| crystal | space group | theory | remark | result |
|---|---|---|---|---|
| CaBiSbTiO<sub>6</sub> | R3 | DFT (PBEsol) | doubtful: two programs disagree under PBEsol | directionally averaged hole effective mass (harmonic mean) 3.295 m₀ |
| RbTl<sub>2</sub>TaO<sub>4</sub> | Cm | DFT-LDA | - | directionally averaged hole effective mass (harmonic mean) 1.511 m₀ |
| GeHfO3 | P21/m | r2SCAN meta-GGA | doubtful | directionally averaged hole effective mass (harmonic mean) 1.549 m₀ |
| HfSn<sub>3</sub>S<sub>6</sub>Se<sub>2</sub> | C2/m | r2SCAN meta-GGA | doubtful | directionally averaged hole effective mass (harmonic mean) 0.790 m₀ |
| CsMg3ZnPAs2 | Pmm2 | r2SCAN meta-GGA | - | directionally averaged hole effective mass (harmonic mean) 0.477 m₀ |
| NaAgTiF6 | P312 | HSE06 hybrid DFT | doubtful | directionally averaged hole effective mass (harmonic mean) 8.694 m₀ |
| Ga2IBr | C2/m | DFT-LDA | doubtful: the gap is so narrow that the bands may be inverted | directionally averaged hole effective mass (harmonic mean) 0.091 m₀ |
| Ca4TiSiO8 | Cmmm | MS2 | doubtful | directionally averaged hole effective mass (harmonic mean) 1.380 m₀ |
| ordered K<sub>0.5</sub>Rb<sub>1.5</sub>PdH<sub>2</sub> | Amm2 | EV93 | - | directionally averaged hole effective mass (harmonic mean) 1.777 m₀ |
| MgGa<sub>2</sub>SnN<sub>4</sub> | Pmm2 | TASK | doubtful | directionally averaged hole effective mass (harmonic mean) 1.216 m₀ |
| ordered Mg<sub>0.5</sub>Cd<sub>0.5</sub>Se<sub>0.5</sub>S<sub>0.5</sub> | P1 | r²SCAN+D3(BJ) | doubtful | directionally averaged hole effective mass (harmonic mean) 0.599 m₀ |
| KLi<sub>2</sub>LaP<sub>2</sub> | P-3m1 | MGGAC | - | directionally averaged hole effective mass (harmonic mean) 0.526 m₀ |
| ordered Mg<sub>0.5</sub>Cd<sub>0.25</sub>Zn<sub>0.25</sub>S | R3m | r2SCAN meta-GGA | - | directionally averaged hole effective mass (harmonic mean) 0.620 m₀ |
| InGeAsS | P3m1 | r²SCAN+rVV10 | - | directionally averaged hole effective mass (harmonic mean) 0.307 m₀ |
| InAl<sub>2</sub>P<sub>2</sub>Bi | Cm | r2SCAN meta-GGA | doubtful | directionally averaged hole effective mass (harmonic mean) 0.342 m₀ |
| ordered HfSnSe<sub>2.5</sub>S<sub>1.5</sub> | Cm | rev-vdW-DF2 | doubtful | directionally averaged hole effective mass (harmonic mean) 0.850 m₀ |
| ordered Cd<sub>0.6</sub>Mg<sub>0.4</sub>S<sub>0.8</sub>Te<sub>0.2</sub> | R3m | r2SCAN meta-GGA | - | directionally averaged hole effective mass (harmonic mean) 0.492 m₀ |
| HgGaAlSeTe<sub>3</sub> | P1 | r2SCAN meta-GGA | - | directionally averaged hole effective mass (harmonic mean) 0.306 m₀ |
| SrCaS2O8 | R-3 | r²SCAN+D4 | - | directionally averaged hole effective mass (harmonic mean) 2.795 m₀ |
| SbSe<sub>2</sub>S<sub>3</sub>F | P1 | rVV10 | - | directionally averaged hole effective mass (harmonic mean) 0.587 m₀; VRH shear modulus G 8.63 GPa; VRH-averaged elastic modulus E 22.41 GPa; Poisson's ratio (Hill) 0.298 |
| Sr<sub>2</sub>AlGeP | P2<sub>1</sub>/m | HSE06 hybrid DFT | doubtful | directionally averaged hole effective mass (harmonic mean) 0.228 m₀ |
| Cd<sub>2</sub>AlAsN<sub>4</sub> | Pmn2<sub>1</sub> | DFT-LDA | doubtful | directionally averaged hole effective mass (harmonic mean) 1.157 m₀ |
| K4HgSb2 | R-3m | DFT (PBEsol) | doubtful | directionally averaged hole effective mass (harmonic mean) 1.455 m₀ |
| Ga2AlAsTe3 | Cm | r2SCAN meta-GGA | doubtful | directionally averaged hole effective mass (harmonic mean) 0.347 m₀ |